We ran r2SCAN on Ba2MoO5 (Pna21, orthorhombic) and found that its E_form is -2.8 eV/atom. When Cu2Rb2SSe (P-6m2, hexagonal) is calculated with r2SCAN+rVV10, the E_form is -0.8 eV/atom. When MgGeAs2 (magnesium germanium arsenide) (I-42d, tetragonal) is calculated with r2SCAN, the E_form is -0.4 eV/atom. We ran r2SCAN+rVV10 on AsIn2P (P-4m2, tetragonal) and found that its E_form is -0.4 eV/atom.